First-principles data

Calculations on H interstitial in low-density amorphous InGaZnO<sub>4</sub> (5.24 g/cm³) (168-atom sample no. 8) with r²SCAN + transition-state theory (remark: a learned potential made the glass; the activation energy is too high, to judge by measurements) yield an activation energy of the defect's diffusivity (charge +1, 100 to 400 °C) of 1.16 eV and a log10 of the diffusivity's Arrhenius prefactor in cm²/s (charge +1, 100 to 400 °C) of -2.8.
Calculations on hydrogen interstitial (H_i) in amorphous Sn-Zn oxide with Sn:Zn = 1:2 (154-atom sample no. 2) with r²SCAN + transition-state theory (remark: a learned potential made the glass; the activation energy is too high, to judge by measurements on In-Ga-Zn oxides) yield an activation energy of the defect's diffusivity (charge +1, 100 to 400 °C) of 1.01 eV and a log10 of the diffusivity's Arrhenius prefactor in cm²/s (charge +1, 100 to 400 °C) of -0.7.